1. ordered Hf0.5Zr0.5O2 (Pc), La–Ta complex (La_{Hf}–Ta_{Hf}), polar orthorhombic phase, Hf and Zr in alternate (001) planes, charge -1, spin 1/2, about C1 symmetry, nucleus: La with 8 O at 2.22 to 2.96 Å, part of the defect, 3.79 Å from the atom with the most spin: PBEsol on HSE06 geometries (remark: hardly checked against measurements for such a metal; the isotropic part lacks core polarization) isotropic HFCC for lanthanum-139 -1.18 MHz, ¹³⁹La dipolar hyperfine term A_dip (A∥ = A_iso + 2A_dip) 1.05 MHz
2. surface-hydroxylated α-Al2O3(0001) with bridge-bonded OH at an areal density of 15.3 nm⁻², band of the bend of OH bonded to two Al (the highest in wavenumber of 3 such; one mode per cell) at the reacting site after the step O-SiMe3* + Al2Me6 → O-Al2Me5* + SiMe4 (earlier: SiMe3(NMe2) binds at O-H and loses NMe2 as HNMe2), A_cell = 1.4 nm²: rev-vdW-DF2 (remark: such values missed their lab check in r2SCAN+rVV10; the product may have lower forms) harm. freq. 1013 cm^-1
3. reaction Ni(CH2CHCH2)(Cp)* → Ni(CH2CHCH)(Cp)* + H* on Ni-terminated δ-Ni2Si(100) (axes b < a < c) precovered with 2.9 N(CH3)2 per nm², lateral cell area: 1.05 nm²: harmonic transition-state theory on r²SCAN+rVV10//rev-vdW-DF2 (remark: the same calculation in rev-vdW-DF2 missed its lab check on clean surfaces' barriers; the layer rearranges into a higher form than its reference, and a lower one may exist; an adsorbate's ring lies on the surface, and has nearly left its metal; the surface itself rearranges; may be too fast, as any rise to the separated fragments isn't counted) log10 k_fwd (s⁻¹) at 200 °C 6.4, log10 k_fwd (s⁻¹) at 300 °C 7.6, log10 k_fwd (s⁻¹) at 400 °C 8.4
4. monoclinic hafnium oxide (P21/c), F–Lu complex (F_{O}–Lu_{Hf}), charge +1, spin 1/2, on the O site with 3 Hf at a mean 2.08 Å, about C1 symmetry, nucleus: O with 3 Hf at 2.04 to 2.16 Å, 2.83 Å from the atom with the most spin: HSE06 ¹⁷O A_iso -5.85 MHz, ¹⁷O anisotropic hfi parameter (A∥ − a)/2 -6.49 MHz, eQV_zz/h at the ¹⁷O nucleus -1.06 MHz, electric field gradient asymmetry parameter 0.86, Voronoi atomic spin population ρ 0.036 electrons, atomic s spin population ρs (PAW sphere) 0.001 electrons
5. uncovered (111) face of rhodium, C atom (in C10H10Co2O4; bonded to O and Co, and to Rh of the surface) of reacted dicobalt hexacarbonyl tert-butylacetylene (split into C10H10Co2O4 (on Rh) and 2 × CO (on Rh)), coverage = 1.01/nm2: RPBE ΔSCF on r²SCAN+rVV10 geometries (remark: not checked against measurements; other products may be lower) core-level C 1s binding-energy shift (relative to C bonded to O and Co in gaseous CCTBA, a mean over 6 such atoms, after adding the adsorbate-free surface's work function) -2.59 eV
6. uncovered (110) face of tungsten, band of the Mo-O stretch of O bonded to Mo and W (mixed with the W-O stretch of O bonded to Mo and W; one mode per cell) at the reacting site after the step MoO2Cl2 → MoOCl2* + O*, A_cell = 1.1 nm²: r²SCAN+rVV10 (remark: such values missed their lab check in r2SCAN+rVV10; the product may have lower forms) harm. freq. 627 cm^-1
7. 3C-SiC (F-43m), Ag on Si's site, 3C polytype, charge +1, spin 1, about C3v symmetry, nucleus: Si with 4 C at 1.87 to 1.89 Å, 3.76 Å from the atom with the most spin, mean of 3 alike: r²SCAN on HSE06 geometries Voronoi atomic spin population ρ 0.004 electrons
8. amorphous Ga-Zn oxide (Ga:Zn = 1:2), Zn atom (bonded to 4 O; 2.87 Å from the defect) at interstitial H (charge -1; as H on metal; nearest metals Ga at 1.7 Å, Zn at 1.7 Å, Ga at 2.6 Å, Zn at 2.9 Å and Zn at 3.3 Å): LAK on r²SCAN geometries (remark: such values missed their lab check; a learned potential made the glass; usually not the lowest form at this charge) ⁶⁷Zn quadrupolar coupling constant C_Q -13.2 MHz